Calculated properties

Calculations on rhombohedral Hf3Te2Se (R32, No. 155) with GGA-PBEsol yield a Hill-averaged shear modulus GH of 67.86 GPa, a Hill Young's modulus EH of 170.8 GPa, an elastic constant C11 of 166.1 GPa, an elastic constant C12 of 71.44 GPa, an elastic constant C13 of 98.37 GPa and an elastic constant C33 of 212.9 GPa.

Calculations on In4PBi2Sb (P-4m2) with HSE06 yield a Hill-averaged shear modulus GH of 21.52 GPa, a Hill Young's modulus EH of 55.53 GPa, an elastic constant C11 of 77.02 GPa, an elastic constant C12 of 21.52 GPa, an elastic constant C13 of 33.85 GPa and an elastic constant C33 of 64.25 GPa.

With PET-MAD-S 1.6 (machine-learned potential), we obtain for tetragonal Ca2Ag2SeTeF2 (P4mm, No. 99) a Hill-averaged shear modulus GH of 26.44 GPa, a Hill Young's modulus EH of 69.23 GPa, an elastic constant C11 of 105.7 GPa, an elastic constant C12 of 41.12 GPa, an elastic constant C13 of 44.32 GPa and an elastic constant C33 of 78.16 GPa.

Calculations on tetragonal MoPtAl2 (P4/mmm, No. 123) with LDA (remark: doubtful: differences from other cells or methods may come from unequal k-meshes, smearings or other settings) yield a Hill-averaged shear modulus GH of 70.07 GPa, a Hill Young's modulus EH of 188.7 GPa, an elastic constant C11 of 294.8 GPa, an elastic constant C12 of 143.3 GPa, an elastic constant C13 of 189.9 GPa and an elastic constant C33 of 215.0 GPa.